[r²SCAN] Al2AsP (P3m1): formation energy from the elements = -0.67 eV atom⁻¹